an adlayer of AlF on Rh(100), 1.16 nm² cell; harmonic free energies on RPBE//rev-vdW-DF2 (remark: not checked against measurements; rough, and ignores reactions; a lower bound, as no denser layer was counted); equilibrium coverage (200 °C, under 10 Pa of AlF): 13.8 per nm²